DFT results

Compound, Space group, System, Theory, Remark, Result
low-density a-InGaZnO4 (ρ = 4.75 g/cm³), -, "O atom (bonded to 3 In and 1 Zn at 2.07 to 2.45 Å), defect-free, melt-quenched sample 8", r²SCAN, such values missed their lab check; a learned potential made the glass, C_Q(¹⁷O) 2.63 MHz; electric-field-gradient (EFG) asymmetry η 0.51
"initially clean anatase TiO2(101) after substitution of 1.7 O atoms per nm², each by 2 F", -, "reaction O(surface) + 2 HF(g) → 2 F(surface) + H2O(g), A = 1.16 nm² per surface cell", r2SCAN+rVV10, not checked against measurements, mean energy change of the reaction on going from zero to this coverage -1.56 eV; mean energy of reaction for raising the coverage from 0.9 per nm² to this value -1.57 eV
WSi2 (tungsten silicide), "I4/mmm, no. 139", gold replacing silicon, r²SCAN, not checked against measurements; may not be converged with the cell's size, "E_sol(Au), μ_Au = E_bulk(Au), μ_Si = E_bulk(Si) 2.70 eV"
β-trisilicon tetranitride, "P63/m, no. 176", "germanium–vacancy defect pair (Ge(Si)–V(Si)), charge -1, spin 1/2, about C1 symmetry, nucleus: Ge with 4 N at 1.80 to 1.87 Å, part of the defect, 3.73 Å from the atom with the most spin", DD-PBE0 on HSE06 geometries, -, nuclear quadrupole coupling constant CQ of ⁷³Ge -42.9 MHz; atomic spin population (Voronoi partitioning) 0.000 electrons
the gas-phase reaction SbH2(NEt2) → SbH2 + NEt2, -, -, ωB97M(2)//PBE0-D3(BJ), not checked against measurements, reaction enthalpy for bond cleavage at 298 K 205.8 kJ mol⁻¹
amorphous In-Ga-Zn-O (In:Ga:Zn = 1:1:2), -, "O atom (bonded to 1 In, 1 Ga and 1 Zn at 1.85 to 2.09 Å), defect-free, melt-quenched sample 4", LAK on r2SCAN geometries, such values missed their lab check; a learned potential made the glass, C_Q(¹⁷O) 4.93 MHz
Zr atom occupying an Ti site in amorphous Ti42C17N41, -, arithmetic mean over sites, RPBE on r2SCAN geometries, not checked against measurements; a learned potential made the glass, substitutional energy with respect to bulk zirconium and bulk titanium 0.25 eV
ZnTe (zinc telluride), -, carbon interstitial, HSE06, a lower state may be missing; a charge may not be stable; this method missed its lab check, lowest thermodynamically stable charge state -2 e
baddeleyite-type hafnium dioxide, -, "nickel interstitial, charge +3, spin 1/2, about C1 symmetry, nucleus: O with 1 Ni at 1.83 Å and 3 Hf at 2.18 to 2.22 Å, 1.83 Å from the atom with the most spin, the higher in isotropic coupling's size of 2 such", r2SCAN on HSE06 geometries, -, nuclear quadrupole coupling constant of ¹⁷O -5.98 MHz; atomic spin population (Voronoi partitioning) -0.015 electrons
methyl-functionalized amorphous SiO2 (model of SiOCH) with 2.8 Si-CH3/nm² and 1.4 OH/nm², -, "tricarbonyl(trimethylenemethane)ruthenium adsorbed on a full inhibitor layer of methanesulfonic acid (bound by MeSO3H + OH* → CH3SO3* + H2O; 0.7 per nm²), slab cell with a surface area of 1.45 nm²", rev-vdW-DF2//r2SCAN+rVV10, not checked against measurements; one patch of a glass that a learned potential made; the slab may have a lower form, molecular adsorption energy (negative if bound) -0.41 eV
bare α-Al2O3(0001), -, "ordered monolayer of the carboxylic acid C12H24O2 (R-COOH → RCOO* + H*, R = undecyl, H* on a surface anion), 2.56 molecules per nm², 1 per cell", rev-vdW-DF2, not checked against measurements, reaction energy per molecule relative to the uncoated surface and gas-phase molecules (negative = favorable) -2.89 eV; monolayer formation energy per unit area from the uncoated surface and the gas (negative if favourable) -7.4 eV/nm²
Al7BN8, "Cm, no. 8", "tungsten replacing aluminum, ordered-alloy cell, site 4b, N coordination number 4, mean interatomic distance to these N atoms 1.90 Å", r2SCAN with HSE06 band edges, "spin-orbit coupling matters here, and is left out; less sure for a partly filled d or f shell; an unsure finite-size correction; the host's gap may be too narrow", trap level Et − Ev (+3/+2) 2.26 eV; trap depth Ec − Et (+3/+2) 2.83 eV
"Cr–Ag pair (neutral atoms, isolated)", -, "lowest state found, referenced to the free atoms", scalar-relativistic MP2, not checked against measurements, interatomic potential energy U(r) at r = 2.4 Å -1.195 eV
amorphous HfO2/amorphous InGaZnO4 heterostructure, -, Hf atom (bonded to 7 O at 2.08 to 2.33 Å; 5.7 Å into the amorphous HfO2 from the interface) in a stack, HSE06 ΔSCF, atoms' shifts narrowly missed their lab check; one small model of the interface; the frozen core made Hf's shifts 21% too large in test molecules, Hf 4f BE shift (reference: mean peak position inside the amorphous HfO2 film) 0.18 eV
intermediate in the aqueous cleavage of the Ga-P bond of Ga(OH)2(H2O)-PH2 (a cluster model of GaP) by acid hydrolysis with H3O⁺, -, "4 further explicit waters, etchant at 1 mol/L, hydrolysis; at this point: with the bond whole and no new group other than water on the metal", ωB97M-V/SMD//B3LYP-D4, -, Wiberg bond order (WBO) of the gallium–phosphorus bond to the leaving group 0.71; charge of the central Ga in Knizia's intrinsic atomic orbital scheme 1.24 e; IAO charge on the leaving P 0.33 e
SiC (carborundum), "F-43m, no. 216", "Frank partial at the edge of a vacancy-type faulted loop, 1/3⟨111⟩ partial dislocation, line along ⟨110⟩, fault in the (111) plane, core configuration of lowest energy found, periodic dipoles with 13 Å between cores", r²SCAN, "not checked against measurements; the cell has little or no gap, so it may not be converged; a split core, whose energy depends on the cell", "dislocation core energy per unit length (core radius rc = b), average of the C and Si cores 1.902 eV/Å; average line energy of the C- and Si-terminated dislocation cores, sum of core, elastic strain and fault terms 2.354 eV/Å"
hydroxylated bixbyite-type In2O3(111) (3.4 bridging OH nm⁻²), -, "band of the umbrella of CH3 bonded to Si (3 modes per cell) at the reacting site after the step O-H* + SiMe3(NMe2) → O-SiMe3* + HNMe2, A_cell = 1.8 nm²", r2SCAN+rVV10, such values missed their lab check in r2SCAN+rVV10; noisy force constants; the product may have lower forms, intensity-weighted average harmonic wavenumber 1251 1/cm; harmonic wavenumber ν̃ of the deuterated analogue (D instead of H) 996 1/cm
fluorosilicate glass (SiOF) with 7% F (modelled as Si36F8O68), -, "one He atom, at one cell's bottleneck, in a ring of 7 Si and 7 O atoms, centred 2.1 Å from the nearest atom of the undisturbed glass, closest contact He to O 2.37 Å", r2SCAN on r2SCAN+rVV10 geometries, not checked against measurements; the glass is a bond-switching model, "permeation barrier (highest point on the lowest-barrier path through the glass, relative to the free gas) 0.21 eV; diffusion energy barrier ΔE_diff (top of the easiest pathway through the glass, with the lowest-energy site as zero) 0.22 eV"
gas-phase dissociative electron attachment e⁻ + i-C3F7OCH3 → CH3OCFCF3 + CF3⁻, -, parent molecule: heptafluoroisopropyl methyl ether, r2SCAN-D4//ωB97X-D3(BJ), not checked against measurements, thermochemical threshold Eth(0 K) 1.92 eV
amorphous indium-gallium oxide (3:1 In:Ga), -, "O atom (bonded to 4 In; 2.20 Å from the defect) at interstitial H (charge -1; as H on metal; nearest metals In at 1.8 Å, In at 2.2 Å, In at 2.5 Å, In at 3.0 Å and In at 3.1 Å)", r²SCAN, such values missed their lab check; a learned potential made the glass; usually not the lowest form at this charge, C_Q(¹⁷O) -2.10 MHz; electric-field-gradient (EFG) asymmetry η 0.69
bare Cu(111) slab, -, "reaction Hf(NMe2)4 → Hf(NMe2)3* + NMe2* (Hf(NMe2)4 = tetrakis(dimethylamido)hafnium) at a full inhibitor layer of 1,3-dimethylimidazol-2-ylidene (bound by IMe → C5H7N2* + ½ H2; 3.4 per nm²), less one molecule per cell,, 1.48 nm² supercell, gas pressure 10 Pa", transition-state theory on r2SCAN+rVV10, "not checked against measurements; the inhibitors move aside, over an unknown barrier; the product can fall back, so it assumes a further step that takes 1 s; with estimated vibrations", "log10 of the net rate per site in s⁻¹ at 150 °C, for this reaction in the absence of competing ones -34.9; log10 of the net rate per site in s⁻¹ at 250 °C, for this reaction in the absence of competing ones -31.8; log10 of the net rate per site in s⁻¹ at 350 °C, for this reaction in the absence of competing ones -29.6"
a-Ta2O5 with a surface OH coverage of 4.7 per nm², -, "reaction [C2H5O]* + Hf(NMe2)4 → NMe2* + [C2H5O]Hf(NMe2)3 (Hf(NMe2)4 = tetrakis(dimethylamido)hafnium) at a full inhibitor layer of ethanol (bound by EtOH + OH* → C2H5O* + H2O; 4.7 per nm²), slab cell with a surface area of 1.27 nm²", r2SCAN+rVV10, "not checked against measurements; from a constrained structure, not a true saddle; one patch of a glass that a learned potential made; the products lie above the transition state; the slab has a lower form", ΔETS (vs. separated reactants) -0.49 eV
single Bi atom on freestanding 1H-phase MoTe2 monolayer with two Te vacancies on opposite faces at nearest sites, -, where the adatom comes to rest, r2SCAN+rVV10, -, atoms-in-molecules (AIM) charge on Bi 0.06 e; Hirshfeld spin moment of Bi 0.18 Bohr magnetons; total magnetic moment 1 Bohr magnetons; shortest Bi-Mo distance 2.83 Å
ordered Hf0.5Zr0.5O2, "Pc, no. 7", "gold hopping between interstitial positions, an ordered alloy, path: the lowest for long-range travel along one line, charge +3", r²SCAN, depends on the cell's size; a rival form or path lies close; not checked against measurements, "activation energy for migration under hydrostatic strain, volume change -1.5% 1.808 eV; activation energy for migration under hydrostatic strain, volume change +1.5% 1.931 eV; diffusion barrier at -2% equibiaxial strain in the (001) plane 1.485 eV; diffusion barrier at +2% equibiaxial strain in the (001) plane 2.286 eV; migration barrier Em, uniaxially stressed along [100] to -1% strain 1.781 eV; migration barrier Em, uniaxially stressed along [100] to +1% strain 1.960 eV"